We ran PBE on rhombohedral Bi2AlIn in R3m, rhombohedral (biaxially strained by +1.6% in the (0001) plane) (remark: doubtful) and found that its mean density of states in a window of roughly ±0.2 eV centred on EF is 0.051 states/eV per atom.